With DFT-PBE, we obtain for YSc2AlN4 (Cmmm) a B0 of 191 GPa.
With DFT (LDA), we obtain for SnGe (F-43m) a B0 of 55 GPa.
Calculations on MgZnSnGeO6 (R3) with SevenNet-0 (machine-learned potential) yield a B0 of 141 GPa.
Calculations on TiNbRu2 (P4/mmm) with DFT-PBE yield a B0 of 226 GPa.
Calculations on GeSi2C2Sn (P3m1) with MACE-MPA-0 (machine-learned potential) yield a B0 of 109 GPa.
With PET-OMat-S (machine-learned potential), we obtain for PtSi4 (P4/nbm) a B0 of 127 GPa.
With DFT-PBE, we obtain for AgInTe2 (P-4m2) a B0 of 38 GPa. Experimentally, AgInTe2 (chalcopyrite, I-42d) has a bulk modulus of 29.6 GPa.
With PET-OMat-S (machine-learned potential), we obtain for CoNi6 (C2/m) a B0 of 200 GPa.
Calculations on Ba3Zr2SnO9 (P-3m1) with rigid-ion Morse (force field) yield a B0 of 170 GPa.
With MACE-MPA-0 (machine-learned potential), we obtain for Re3MoO12 (P4/mmm) a B0 of 211 GPa.
Calculations on TaNbN (P31m) with DFT-PBEsol yield a B0 of 291 GPa.
With DFT-r2SCAN, we obtain for defect chalcopyrite CdIn2Se4 a B0 of 30 GPa.